DFT results

YScRhPt [P4mm] by r²SCAN → Vzz(Rh) -0.13 ×10²¹ V/m², η of the EFG at Rh 0.00, Vzz(Pt) -3.40 ×10²¹ V/m², η of the EFG at Pt 0.00
orthorhombic Mg7 N6 Si1 [Ibam] by r²SCAN → effective mass of the hole polaron 2.0 m_e
rhombohedral I6 In2 Zr1 [R3̄] by r²SCAN+rVV10 shifted to the HSE06 gap → direct absorption coefficient at 589 nm 8.9 per μm
monoclinic Cl9 Cs3 Na1 V2 [C2/m] by HSE06 → calculated VBM–CBM gap 0.5 eV
triclinic Ba1 Br8 Fe2 Tl1 [P1] by r²SCAN+U+rVV10 → hole effective mass along a 8.2 m_e, hole effective mass perpendicular to the ac plane 37 m_e
V3Sr on amorphous SiO2 by r²SCAN (remark: a learned potential made the glass; the effective work function missed its lab check) → unrelaxed work of separation 2.118 J m-2
BiTeBr on BiTeI by HSE06 with a spin-orbit shift → calculated bandgap of BiTeI 0.974 eV, calculated bandgap of BiTeBr 1.226 eV
cubic BaZrO₃ [Pm3̄m], N substituting for O, defect formation energy minimized over growth conditions by r²SCAN with HSE06 band edges → defect formation energy of the +2 charge state for EF at the valence band edge -1.09 eV
monoclinic F6 Fe1 K1 O1 Pb1 [P2₁/m] by r²SCAN+U → minimum O–O interatomic distance 1.21 Å, minimum iron–fluorine bond distance d_min 1.88 Å, minimum lead–fluorine bond distance d_min 2.42 Å, minimum potassium–fluorine bond distance d_min 2.77 Å
trigonal I1 Na1 Ni1 O6 [P312] by r²SCAN → rms vibrational amplitude of sodium along a single axis at T = 0 K 0.067 Å, rms vibrational amplitude of nickel along a single axis at T = 0 K 0.035 Å, rms vibrational amplitude of iodine along a single axis at T = 0 K 0.030 Å, rms vibrational amplitude of oxygen along a single axis at T = 0 K 0.054 Å
La2AuAl7 [P4mm] by r²SCAN → Vzz(Au) 1.17 ×10²¹ V/m², η of the EFG at Au 0.00, Au quadrupolar coupling constant CQ (absolute value) 15.5 MHz, highest zero-field quadrupole resonance frequency of the Au nuclei 7.73 MHz
tetragonal Fe8 V4 Y1 [I4/mmm] by r²SCAN + spin-orbit coupling → Y orbital moment for magnetization along the c axis -0.009 Bohr magnetons
tetragonal As1 Mn1 Pd4 Pt1 [P4/mmm] by r²SCAN + spin-orbit coupling → Mn orbital moment for magnetization along the c axis 0.023 Bohr magnetons, Pt orbital moment for magnetization along the c axis 0.009 Bohr magnetons, m_orb(Mn) for M ∥ a 0.019 Bohr magnetons, m_orb(Pt) for M ∥ a 0.015 Bohr magnetons
monoclinic Ge1 N2 Sr6 [C2/m] by r²SCAN+rVV10 → N quadrupolar coupling constant CQ (absolute value) 0.631 MHz, highest zero-field quadrupole resonance frequency of the N nuclei 0.530 MHz
trigonal In4 S9 Sb2 [P3̄c1], p-type carriers by HSE06 + spin-orbit coupling → maximum power factor divided by relaxation time at room temperature 21 ×10¹⁰ W/(m K² s), maximum power factor divided by relaxation time at 600 K 28 ×10¹⁰ W/(m K² s), maximum power factor divided by relaxation time at 900 K 30 ×10¹⁰ W/(m K² s)
SrInAs [Pnma], holes by r²SCAN + spin-orbit coupling (remark: The undoped crystal's own electrons and holes change the coefficient by 10 μV/K or more up to 10²⁰ per cm³ at 300 K, up to 10²⁰ at 600 K and up to 10²⁰ at 900 K, and the second set's often at heavier doping and lower temperature too. Those values, of which some even have their sign reversed, hang on the overlap, and on giving electrons and holes the same relaxation time. r2SCAN can close a real gap. HSE06 gives these bands no gap) → S at carrier concentration 1e+19 cm⁻³ and T = 900 K -1 uV/K
tetragonal Fe1 Rh3 Ti4 [P4/mmm] by r²SCAN + spin-orbit coupling → Fe orbital moment for magnetization along the c axis 0.026 Bohr magnetons, m_orb(Fe) for M ∥ [110] 0.026 Bohr magnetons
tetragonal Au1 Hf2 N1 Sc1 [P4/mmm], Au-197 Moessbauer spectrometry by r²SCAN → Au quadrupole splitting -0.25 mm/s, Vzz(Au) -2.40 ×10²¹ V/m², η of the EFG at Au 0.00
tetragonal C1 Hf4 N1 [I4₁md] by r²SCAN → energy of the lowest-lying plasmon 18.01 eV, bandwidth of hyperbolic dispersion 0.00 eV
V2Pd6Cu [Fmmm] by r²SCAN + spin-orbit coupling → V orbital moment for magnetization along the c axis 0.030 Bohr magnetons
orthorhombic Al2 Ca3 Ge2 [Immm] by HSE06 + spin-orbit coupling → Seebeck coefficient S (undoped, DOS scattering, 900 K) -7 uV/K
Zr(0001) deposited on GaPO₄(0001) by r²SCAN+rVV10 → potential step due to the interface dipole 1.08 eV
VFe3Si2 [P-3m1] by r²SCAN + spin-orbit coupling → orbital magnetic moment of vanadium with spins along [0.50 1 −0.45] -0.003 Bohr magnetons
orthorhombic Cr2 Fe1 Ir1 [Immm] by r²SCAN + spin-orbit coupling → magneto-crystalline anisotropy energy density K_MCA 4.43 MJ/m³, magnetic anisotropy energy (MAE) 0.49 meV per magnetic atom